DFT results

amorphous Al₂O₃ with 7.2 OH groups/nm², O atom (in a molecule with no bond to the surface; bonded to Ru; one of 4 alike) of intact adsorbed RuO4, surface coverage 0.90 nm⁻² by r2SCAN ΔSCF on r2SCAN+rVV10 geometries (remark: its lab check passed, but had no case like this; one small patch, and a learned potential made the glass; the surface is metastable, as it has a lower form; less sure, as electrons probably drifted into a level that the hole pulls down; a charge-transfer final state, so the main line may lie higher) -> BE(O 1s) relative to E_vac of the surface prior to adsorption (single-line experimental calibration) 536.80 eV, ΔEB(O 1s) relative to the substrate line 0.77 eV, final-state term of ΔEB(O 1s) relative to the substrate peak -1.82 eV
single Ti atom on free-standing graphene with a C monovacancy whose 3 edge atoms are substituted by N by HSE06+rVV10 on r2SCAN+rVV10 geometries (remark: not checked against measurements; leaving the opening costs more) -> permeation barrier across the sheet, referenced to the landing site 2.43 eV
amorphous SiO₂ with 4.1 OH/nm², MoO2Br2 adsorbed on a full inhibitor layer of acetic acid (bound by AcOH + OH* → C2H3O2* + H2O; 3.4 per nm²), in-plane cell area 1.45 nm², pressure of the gas 10 Pa by transition-state theory on optB88-vdW//r2SCAN+rVV10 (remark: not checked against measurements; one patch of a glass that a learned potential made; the slab has a lower form; with estimated vibrations) -> base-10 logarithm of the equilibrium fractional coverage of the intact adsorbate at 400 °C, without reactions -7.2
HfSiO4 (space group I41/amd), vacancy of O next to a vacancy of O, charge -1, spin 1/2, about C1 symmetry, nucleus: O with 1 Si at 1.70 Å and 2 Hf at 2.09 to 2.22 Å, 4.15 Å from the atom with the most spin by PBEsol on HSE06 geometries (remark: this charge is never the stable one) -> a_iso(¹⁷O) -17.6 MHz, A_dip(¹⁷O) (A∥ = A_iso + 2A_dip) -1.31 MHz, ¹⁷O quadrupolar coupling constant CQ -2.79 MHz, Voronoi atomic spin population ρ 0.012 electrons
cubic GaSb, substitutional arsenic on the gallium site by DD-RSH-CAM (remark: an unsure finite-size correction) -> zero-phonon line energy E_ZPL for capture of an electron by the defect with charge +1 0.60 eV
polar Pca2₁ phase of ZrO₂ with 3.12 cat.% In and 3.12 cat.% Ta, fully relaxed, single Zr₃₀InTaO₆₄ SQS by r²SCAN (remark: not checked against measurements) -> mean optical dielectric constant 5.04
the reaction CH3N(CH)CH2* → CH3N(C)CH2* + H* on Ir(111) by rev-vdW-DF2 -> C-H bond length in the transition state (breaking bond) 1.47 Å, rigid-slab imaginary frequency at the first-order saddle point, given as a positive number 851 1/cm, transition-state net Bader charge of the adsorbate -0.27 e, ΔZPE‡ (forward) -0.14 eV
single gas-phase pair of neutral H and Rh atoms, lowest electronic state found, classical scattering, repulsive part of the potential, vs. center-of-mass energy by scalar-relativistic PBE0 (remark: not checked against measurements) -> momentum transfer cross-section σmt at a collision energy of 100 eV 1.03 Å², momentum transfer cross-section σmt at a collision energy of 300 eV 0.510 Å², momentum transfer cross-section σmt at a collision energy of 1000 eV 0.182 Å², momentum transfer cross-section σmt at a collision energy of 3000 eV 0.0577 Å²
a Si dangling bond (backed by two Si and one O) near the interface of SiO2 on Si0.75Ge0.25(001) strained to Si, 0.7 Å into the Si0.75Ge0.25 from interface 2, total charge -1, reaction: Si-H + H in a bond of the channel → bare Si + H2 by r²SCAN (remark: one path at one site in one model; the bonds that change differ from those named; the products have a lower arrangement; the same calculation in HSE06 missed its lab check) -> energy of the final state relative to the neutral dangling bond alone, H2 in the gas and an electron at the conduction edge of Si0.75Ge0.25 0.83 eV
C (space group Fd-3m), La on C's site, charge -1, no free-carrier scattering by PBEsol (partly with r2SCAN force constants) + T-matrix and Boltzmann transport (remark: the same calculation in r2SCAN missed its lab check on dopants that give free carriers; from a small supercell, whose images affect the defect strongly) -> defect concentration giving ΔκL/κL,0 = −10% at room temperature 1.3e+18 per cm³, defect concentration giving ΔκL/κL,0 = −50% at room temperature 1.5e+19 per cm³
the reaction TaF2* → TaF* + F* on Si-terminated TaSi2(10-12) by RPBE//rev-vdW-DF2 -> activation energy (Ea) relative to the adsorbed reactant state 0.21 eV
InGaZnO₄ with an amorphous structure, Zn atom (bonded to 4 O; 3.48 Å from the defect) at an O vacancy holding two H (charge 0; as two H on metals; the missing O was bonded to 2 In, 1 Ga and 1 Zn; nearest metals In at 2.1 Å, Zn at 2.2 Å, Ga at 2.3 Å, In at 2.6 Å and Zn at 3.0 Å) by LAK on r2SCAN geometries (remark: such values missed their lab check; a learned potential made the glass) -> ⁶⁷Zn quadrupole coupling constant (C_Q) -16.8 MHz
Ca and Ti co-doped wurtzite GaN (12.5% and 12.5% of cation sites, respectively), no applied stress, one SQS realization with cell contents Ga₃₆Ca₆Ti₆N₄₈, uniformly poled (one domain) by r²SCAN (remark: the same calculation in r2SCAN+rVV10 missed its lab check) -> piezoelectric strain constant d33 5.8 pm/V, piezoelectric strain constant d31 -2.3 pm/V, piezoelectric strain constant d15 -3.2 pm/V, d33,f piezo coefficient of a clamped thin film (c-axis direction) 3.95 pm/V
hexagonal Zr₅SiSb₃ (space group P6₃/mcm, no. 193), structure optimized with r2SCAN by GGA-PBEsol -> mean Fermi velocity vF 3.59 ×10⁵ m/s
N at the coherent Cu(111)/bilayer h-BN interface, 0.66 nm² of interface per solute atom, surface cell ratio 1:1, relative rotation 0°, residual BN strain 0.7% / 0.7% by RPBE+D4 (remark: the same calculation in r2SCAN missed its lab check; an idealized interface, with no sites tried inside the BN; includes a transfer of charge that parted faces wouldn't have) -> ΔW_sep per solute atom (Rice-Wang), solute on the BN fracture surface, negative for embrittlement 3.33 eV
single Mo adatom on a 1-ML pseudomorphic Rh overlayer on Ru(0001) by transition-state theory on RPBE with r2SCAN+rVV10's prefactor (remark: not checked against measurements; the added element's arrangement is assumed) -> single-path hopping rate in the most favorable direction at 25 °C 13000 s⁻¹, single-path hopping rate in the most favorable direction at 100 °C 650000 s⁻¹, single-path hopping rate in the most favorable direction at 250 °C 5.6e+07 s⁻¹, single-path hopping rate in the most favorable direction at 400 °C 6.6e+08 s⁻¹
the aqueous cleavage of the Si-N bond of SiH-NH at a corner of the cage Si4(NH)6, whose other corners bear H (a cluster model of silicon nitride) by water (helped by H3PO4), 3 further explicit waters, etchant at 1 mol/L, associative path by ωB97M-V/SMD//B3LYP-D4 (remark: this method missed its lab check; the change with temperature is unreliable; rough, as its top isn't a saddle; ωB97M-V's Si-N barriers are far below those from measured etch rates) -> maximum Gibbs energy rise from the reactants or any minimum to a later transition state at 80 °C 21.7 kJ/mol, log10 of the Eyring rate constant per bond (s⁻¹) at 80 °C and 1 M etchant 9.7, maximum Gibbs energy rise from the reactants or any minimum to a later transition state at 160 °C 35.9 kJ/mol, log10 of the Eyring rate constant per bond (s⁻¹) at 160 °C and 1 M etchant 8.6
interstitial C at the metastable form of the Σ5 (310)[001] symmetric tilt grain boundary in θ-CuAl2, areal solute density 1/0.91 nm⁻² by r²SCAN (remark: not checked against measurements; a lower structure may exist) -> segregation energy at the most stable site, relative to an interstitial site in bulk CuAl₂ (negative = favourable) -0.68 eV
Al(CH₃)₂BrCl(ads) → Al(CH₃)₂Br(ads) + Cl(ads) on Al-terminated Al₃Ti(110) by harmonic transition-state theory on r2SCAN+rVV10//rev-vdW-DF2 (remark: the same calculation in rev-vdW-DF2 missed its lab check on barriers; the path may rise further; only an estimate, as no saddle converged; further bonds break past the saddle) -> base-10 logarithm of the forward reaction rate constant in s⁻¹ at 200 °C 6.6, base-10 logarithm of the forward reaction rate constant in s⁻¹ at 300 °C 7.6, base-10 logarithm of the forward reaction rate constant in s⁻¹ at 400 °C 8.4
one Ga atom on a free-standing octahedral (1T) HfSe₂ monolayer missing one Se atom from its upper face by rev-vdW-DF2 on r2SCAN+rVV10 geometries (remark: not checked against measurements; assumes that the spin changes freely) -> Ea for penetration of the sheet from above, from the landing site 2.14 eV, permeation barrier through the sheet from the lower side, relative to the adsorption site where the atom lands 2.04 eV
water attack on Si(SiH₃)₃-H (a cluster analogue of silicon) with Si–H bond rupture in aqueous media, associative reaction in pure water with 3 more waters included explicitly by LC-ωPBE-D3(BJ)/SMD//B3LYP-D4 (remark: this method missed its lab check) -> maximum Gibbs energy rise from the reactants or any minimum to a later transition state at 25 °C 146.7 kJ/mol, log10(k_Eyring/s⁻¹) per bond at 25 °C in pure water -12.9
aqueous Ge(OH)₃-OGe(OH)₃ + H₂SO₄ reaction (Ge–O cleavage, GeO₂ cluster model), 1 M pre-complexed etchant, +3 explicit H2O, associative route, alternative to the lowest route found by LC-ωPBE-D3(BJ)/SMD//B3LYP-D4 (remark: this method missed its lab check) -> maximum Gibbs energy rise from the reactants or any minimum to a later transition state at 25 °C 39.7 kJ/mol
gas-phase EI fragmentation pathway BH(NH₃) + e⁻ → B(NH₃) + H⁺ + 2e⁻ by r2SCAN-D4//ωB97X-D3(BJ) (remark: not checked against measurements; a ground state's spin is unsure) -> thermochemical reaction threshold ΔE(0 K) 17.30 eV
diffusion of the Ti vacancy along the Σ5 (310)[001] symmetric tilt grain boundary in rock-salt TiN by GGA-PBEsol (remark: not checked against measurements) -> segregation energy relative to the same defect in bulk TiN (negative = favourable) -0.34 eV